When Mg4Si3GeP2As6 (P1) is calculated with PBEsol, the hole mass (harmonic mean over directions) is 0.241 m_e and the energy of mixing from Mg2Si2PAs3 and Mg2Ge2PAs3 in the C2 structure is 0.322 meV/atom. We ran PBEsol on a neutral O interstitial in Sc3SiC (Pm-3m) (40-atom cell, from the pure elements) and found that its formation energy is -4.2 eV. When the (11-20) surface of CaHgBr2 (R-3m) (10.4 Å film) is calculated with r2SCAN+SOC (remark: doubtful: it includes the strain energy of another functional's geometry), the surface energy is 0.2 J/m2. When CuInSeS (Cc) is calculated with LDA, the shear modulus (Hill average) is 26.48 GPa, the Young's modulus (Hill average) is 71.07 GPa, the highest zone-centre vibration of the computed cell is 318.9 cm⁻¹, the energy of mixing from CuInSe2 and CuInS2 in the I-42d structure is 1.464 meV/atom, the Poisson's ratio (Hill average) is 0.342 and the longitudinal speed of sound in a polycrystal is 4.480 km/s. We ran PBEsol on substitutional arsenic on the selenium site (next to 4 Cu) in ordered Cu2Te0.5Se2.5 (Pmmn) (sublattice concentration 1/20) and found that its density of states within about 0.4 eV of the Fermi level is 0.540 states/eV per atom. We ran PBEsol on substitutional chlorine on the sulfur site in LaSO (Cmce) (12.5% Cl-doped) (remark: doubtful) and found that its net spin moment of the cell is 0.111 μB and its largest spin moment on one atom is 0.043 μB. We ran LDA on a neutral Al vacancy in AlNbO4 (P2/c) (48-atom cell, from the pure elements) (remark: doubtful: it includes the strain energy of another functional's geometry) and found that its formation energy is 13.4 eV. When MnFeZnAl (Pmmm) is calculated with LDA, the net magnetic moment is 1.1 μB/atom. We ran r2SCAN on a neutral vacancy on the titanium sublattice in Ti2SiN (P63/mmc) (32-atom host supercell, chemical potentials taken from the elemental phases) and found that its formation energy is 3.1 eV. We ran PBEsol on In3Ga2ScN6 (Pmm2) and found that its energy of mixing from Ga5ScN6 and In5ScN6 in the Pmm2 structure is 19.44 meV/atom and its hole mass (harmonic mean over directions) is 0.291 m_e. We ran HSE06 on a (10-10)-oriented ZrPd4Al3 surface (R-3m) (5.0 Å slab) and found that its work function is 4.4 eV. When FeCoPBr (Pmm2) is calculated with rev-vdW-DF2, the formation energy is -0.1 eV/atom. We ran r2SCAN on substitutional gallium on the tin site (site 2 of 3) in Ca2AgZn3Sn4 (C222) (sublattice concentration 1/12) and found that its substitution energy is -0.3 eV. When ordered RhNiAs0.5P0.5 (P4mm) is calculated with HSE06, the theoretical band gap is 0.0 eV. When a (110)-oriented TaPt surface (P4/mmm) (13.8 Å slab) is calculated with BEEF-vdW, the work function is 4.6 eV. When a (100)-oriented Pb3SnSe4 surface (I4/mmm) (9.1 Å slab) is calculated with HISS, the theoretical band gap is 1.0 eV. We ran vdW-DF on substitutional indium on the tin site in MgAg2Sn (P4/mmm) (sublattice concentration 1/8) (remark: doubtful: it includes the strain energy of another functional's geometry) and found that its substitution energy is -0.1 eV. We ran PBEsol+DMFT on Ba3Ti2O6 (I4/mmm) and found that its largest lasting moment of a d shell in the paramagnet is 0.273 μB and its largest instantaneous moment of a d shell is 1.305 μB. When a neutral vacancy on the nitrogen sublattice (next to 5 Ti and 1 V) in ZrTi6VN4 (Amm2) (24-site supercell) is calculated with AM05, the density of states within about 0.4 eV of the Fermi level is 0.665 states/eV per atom. We ran PBEsol on a (100) film of Ca2Au2Al (about 15 Å thick (on the ordered crystal's own axes), with Ag for the outermost Au) and found that its work function is 2.9 eV. When the (11-20) surface of Ir2Rh7 (P-31m) (4.6 Å film) is calculated with HSE06, the theoretical band gap is 0.0 eV. When a (10-11)-oriented Ti6Ni7 surface (R-3m) (12.1 Å slab) is calculated with LDA, the density of states within about 0.2 eV of the Fermi level is 1.380 states/eV per atom. When Nb substituting for Ta (site 1 of 2) in Ta3AlB8 (P6/mmm) (1 in 12) is calculated with r2SCAN, the substitution energy is -0.2 eV. We ran r2SCAN+D3(BJ) on a nanosheet of HfSn2Se6 (P-31m) (thickness of 2 layers) and found that its ionization energy is 6.4 eV.